First-principles data

Task: estimate the r2SCAN+rVV10 result for a ferroelectric Pca2_1 ZrO2(111) film sandwiched between Ru(0001) electrodes under short-circuit conditions (6 cation planes thick, hcp Ru strained to fit the film, abrupt single-domain model, polarization counted from cubic fluorite, with 1/2 O added and 1/2 H added for each outermost cation at its top interface, polarized toward the top interface, planes counted from the interface that the polarization points away from) (remark: not checked against measurements).
Answer: PDOS of cation plane 1 at the Fermi level 0.076 per eV per cation, PDOS of cation plane 2 at the Fermi level 0.0041 per eV per cation, PDOS of cation plane 3 at the Fermi level 0.00020 per eV per cation, PDOS of cation plane 4 at the Fermi level 7.2e-05 per eV per cation, PDOS of cation plane 5 at the Fermi level 0.0013 per eV per cation and PDOS of cation plane 6 at the Fermi level 0.027 per eV per cation

Q: What does r2SCAN+rVV10 give for a zero-bias junction of FE Hf0.5Zr0.5O2(001) (Pca2_1) with Ti-terminated TiN(111) on both sides (8 cation planes thick, ordered alloy, rock-salt TiN strained to fit the film, abrupt single-domain model, polarization counted from cubic fluorite, polarized from bottom to top, with one added H atom between cation planes 2 and 3 from the bottom, one per 79 Å², neutral cell, planes counted from the interface that the polarization points away from) (remark: not checked against measurements; the defect may be spread over several sites; the film became distorted at an interface)?
A: The PDOS of cation plane 1 at the Fermi level is 0.25 per eV per cation, the PDOS of cation plane 2 at the Fermi level is 0.034 per eV per cation, the PDOS of cation plane 3 at the Fermi level is 0.0047 per eV per cation, the PDOS of cation plane 4 at the Fermi level is 0.0012 per eV per cation, the PDOS of cation plane 5 at the Fermi level is 0.0044 per eV per cation and the PDOS of cation plane 6 at the Fermi level is 0.039 per eV per cation.

Task: estimate the r2SCAN+rVV10 result for a shorted parallel-plate capacitor made of (0001)-oriented WZ Al0.67Sc0.33N and (111)-oriented, titanium-terminated TiN electrodes (8 cation planes thick, ordered alloy with zigzag chains of the rarer cation, rock-salt TiN strained to fit the film, abrupt single-domain model, polarized from bottom to top, with one added H atom in the bottom electrode, one per 55 Å², neutral cell, planes counted from the interface that the polarization points away from) (remark: not checked against measurements; the electrode is strained by up to 5.6%).
Answer: PDOS of cation plane 1 at the Fermi level 0.053 per eV per cation, PDOS of cation plane 2 at the Fermi level 0.0053 per eV per cation, PDOS of cation plane 3 at the Fermi level 0.00059 per eV per cation, PDOS of cation plane 4 at the Fermi level 9.5e-05 per eV per cation, PDOS of cation plane 5 at the Fermi level 0.00020 per eV per cation and PDOS of cation plane 6 at the Fermi level 0.00093 per eV per cation

Q: What does r2SCAN+rVV10 give for a shorted capacitor of polar (Pca21) Hf0.5Zr0.5O2 (111) between Rh(111) electrodes (6 cation planes thick, ordered alloy, fcc Rh strained to fit the film, abrupt single-domain model, polarization counted from cubic fluorite, polarized from bottom to top, with one O vacancy just above cation plane 1 from the bottom (by its place in the cubic fluorite), on a site that is threefold in the bulk, one per 45 Å², neutral cell, planes counted from the interface that the polarization points away from) (remark: not checked against measurements; the vacancy moved to another sort of site, and these values are for that one)?
A: The PDOS of cation plane 1 at the Fermi level is 0.068 per eV per cation, the PDOS of cation plane 2 at the Fermi level is 0.0038 per eV per cation, the PDOS of cation plane 3 at the Fermi level is 0.00019 per eV per cation, the PDOS of cation plane 4 at the Fermi level is 0.00024 per eV per cation, the PDOS of cation plane 5 at the Fermi level is 0.0044 per eV per cation and the PDOS of cation plane 6 at the Fermi level is 0.080 per eV per cation.

Q: What does r2SCAN+rVV10 give for a RhAl(001)/PbZr0.5Ti0.5O3(001)/RhAl(001) capacitor (P4mm film, Rh-terminated electrodes) under short-circuit boundary conditions (17 cation planes thick, ending in PbO, ordered alloy, CsCl-type RhAl strained to fit the film, abrupt single-domain model, planes counted from the interface that the polarization points away from) (remark: not checked against measurements; the electrode is strained by up to 5.2%)?
A: The PDOS of cation plane 1 at the Fermi level is 0.096 per eV per cation, the PDOS of cation plane 2 at the Fermi level is 0.020 per eV per cation, the PDOS of cation plane 3 at the Fermi level is 0.0047 per eV per cation, the PDOS of cation plane 4 at the Fermi level is 0.00079 per eV per cation, the PDOS of cation plane 5 at the Fermi level is 0.00024 per eV per cation and the PDOS of cation plane 6 at the Fermi level is 2.9e-05 per eV per cation.

Task: estimate the r2SCAN+rVV10 result for a polar orthorhombic Hf0.5Zr0.5O2(001) thin film (space group Pca2_1) with silicon-terminated CoSi2(001) top and bottom electrodes shorted together (8 cation planes thick, ordered alloy, fluorite-type CoSi2 strained to fit the film, abrupt single-domain model, polarization counted from cubic fluorite, with 1/2 N added for each outermost cation at its top interface, polarized toward the top interface, planes counted from the interface that the polarization points away from) (remark: not checked against measurements; the electrode is strained by up to 5.1%).
Answer: PDOS of cation plane 1 at the Fermi level 0.057 per eV per cation, PDOS of cation plane 2 at the Fermi level 0.0068 per eV per cation, PDOS of cation plane 3 at the Fermi level 0.00027 per eV per cation, PDOS of cation plane 4 at the Fermi level 2e-05 per eV per cation, PDOS of cation plane 5 at the Fermi level 1.5e-05 per eV per cation and PDOS of cation plane 6 at the Fermi level 0.00015 per eV per cation

Task: estimate the r2SCAN+rVV10 result for a shorted capacitor of polar (Pca21) Hf0.5Zr0.5O2 (111) between Ru(0001) electrodes (6 cation planes thick, ordered alloy, hcp Ru strained to fit the film, abrupt single-domain model, polarization counted from cubic fluorite, with Al in place of the metal of the electrode's first plane at its top interface, polarized toward the top interface, planes counted from the interface that the polarization points away from) (remark: not checked against measurements).
Answer: PDOS of cation plane 1 at the Fermi level 0.076 per eV per cation, PDOS of cation plane 2 at the Fermi level 0.0045 per eV per cation, PDOS of cation plane 3 at the Fermi level 0.00024 per eV per cation, PDOS of cation plane 4 at the Fermi level 0.00020 per eV per cation, PDOS of cation plane 5 at the Fermi level 0.0041 per eV per cation and PDOS of cation plane 6 at the Fermi level 0.098 per eV per cation

Task: estimate the r2SCAN+rVV10 result for polar o-phase (Pca21) Hf0.5Zr0.5O2(001) with RuAl(110) top and bottom contacts shorted together (8 cation planes thick, ordered alloy, CsCl-type RuAl strained to fit the film, abrupt single-domain model, polarization counted from cubic fluorite, with 1 O removed for each outermost cation at its top interface, polarized away from the top interface, planes counted from the interface that the polarization points away from) (remark: not checked against measurements).
Answer: PDOS of cation plane 1 at the Fermi level 0.12 per eV per cation, PDOS of cation plane 2 at the Fermi level 0.0062 per eV per cation, PDOS of cation plane 3 at the Fermi level 0.00049 per eV per cation, PDOS of cation plane 4 at the Fermi level 3.3e-05 per eV per cation, PDOS of cation plane 5 at the Fermi level 4.3e-05 per eV per cation and PDOS of cation plane 6 at the Fermi level 0.00048 per eV per cation

Task: estimate the r2SCAN+rVV10 result for a shorted parallel-plate capacitor made of (0001)-oriented WZ GaN and (111)-oriented, vanadium-terminated VN electrodes (8 cation planes thick, rock-salt VN strained to fit the film, single domain, planes counted from the interface that the polarization points away from) (remark: not checked against measurements; an interface reacted).
Answer: PDOS of cation plane 1 at the Fermi level 0.060 per eV per cation, PDOS of cation plane 2 at the Fermi level 0.0083 per eV per cation, PDOS of cation plane 3 at the Fermi level 0.0018 per eV per cation, PDOS of cation plane 4 at the Fermi level 0.00057 per eV per cation, PDOS of cation plane 5 at the Fermi level 0.00052 per eV per cation and PDOS of cation plane 6 at the Fermi level 0.0028 per eV per cation

Task: estimate the r2SCAN+rVV10 result for (0001)-oriented wurtzite Al0.67Sc0.33N between shorted (110)-oriented molybdenum electrodes (8 cation planes thick, ordered alloy with zigzag chains of the rarer cation, bcc Mo strained to fit the film, abrupt single-domain model, polarized from bottom to top, with one N vacancy in the layer of cation plane 7 from the bottom, one per 83 Å², neutral cell, planes counted from the interface that the polarization points away from) (remark: not checked against measurements).
Answer: PDOS of cation plane 1 at the Fermi level 0.042 per eV per cation, PDOS of cation plane 2 at the Fermi level 0.0051 per eV per cation, PDOS of cation plane 3 at the Fermi level 0.00069 per eV per cation, PDOS of cation plane 4 at the Fermi level 0.00014 per eV per cation, PDOS of cation plane 5 at the Fermi level 0.00033 per eV per cation and PDOS of cation plane 6 at the Fermi level 0.0017 per eV per cation

Q: What does r2SCAN+rVV10 give for a shorted capacitor of polar (Pca21) Hf0.5Zr0.5O2 (001) between Mo(110) electrodes (8 cation planes thick, ordered alloy, bcc Mo strained to fit the film, abrupt single-domain model, polarization counted from cubic fluorite, with Ti in place of the metal of the electrode's first plane at its top interface, polarized toward the top interface, planes counted from the interface that the polarization points away from) (remark: not checked against measurements)?
A: The PDOS of cation plane 1 at the Fermi level is 0.12 per eV per cation, the PDOS of cation plane 2 at the Fermi level is 0.0077 per eV per cation, the PDOS of cation plane 3 at the Fermi level is 0.00047 per eV per cation, the PDOS of cation plane 4 at the Fermi level is 0.00010 per eV per cation, the PDOS of cation plane 5 at the Fermi level is 0.00058 per eV per cation and the PDOS of cation plane 6 at the Fermi level is 0.0072 per eV per cation.

Q: What does r2SCAN+rVV10 give for a shorted capacitor of wurtzite Al0.67Sc0.33N (0001) on Ti-ended TiN(111) and under W(110) (8 cation planes thick, ordered alloy with zigzag chains of the rarer cation, rock-salt TiN and bcc W strained to fit the film, abrupt single-domain model, polarized away from the top interface, planes counted from the interface that the polarization points away from) (remark: not checked against measurements; the bottom electrode is strained by up to 5.6%)?
A: The PDOS of cation plane 1 at the Fermi level is 0.051 per eV per cation, the PDOS of cation plane 2 at the Fermi level is 0.0046 per eV per cation, the PDOS of cation plane 3 at the Fermi level is 0.00061 per eV per cation, the PDOS of cation plane 4 at the Fermi level is 0.00010 per eV per cation, the PDOS of cation plane 5 at the Fermi level is 0.00024 per eV per cation and the PDOS of cation plane 6 at the Fermi level is 0.0010 per eV per cation.

Q: What does r2SCAN+rVV10 give for a ferroelectric Pca2_1 ZrO2(001) film sandwiched between Mo(110) electrodes under short-circuit conditions (8 cation planes thick, bcc Mo strained to fit the film, abrupt single-domain model, polarization counted from cubic fluorite, with 1/2 H added for each outermost cation at its top interface, polarized toward the top interface, planes counted from the interface that the polarization points away from) (remark: not checked against measurements)?
A: The PDOS of cation plane 1 at the Fermi level is 0.091 per eV per cation, the PDOS of cation plane 2 at the Fermi level is 0.0057 per eV per cation, the PDOS of cation plane 3 at the Fermi level is 0.00030 per eV per cation, the PDOS of cation plane 4 at the Fermi level is 2.8e-05 per eV per cation, the PDOS of cation plane 5 at the Fermi level is 6e-05 per eV per cation and the PDOS of cation plane 6 at the Fermi level is 0.00072 per eV per cation.